Crystal & Functional & Remark & Φ$_{Bn}$ [eV] & Φ$_{Bp}$ [eV] & observed \\
\hline
Pt(111)/cubic HfO$_{2}$(111) interface & r2SCAN+rVV10 with HSE06 band edges & this method failed a lab check: a barrier's change between two metals on one substrate & 2.81 & 2.62 & Pt on HfO2: Schottky barrier for electrons 3.3 eV (film, from band gap minus valence band offset, XPS), Schottky barrier for holes 2.8 eV (film, 298 K, insulator valence band top to Pt Fermi level, XPS valence band spectra) \\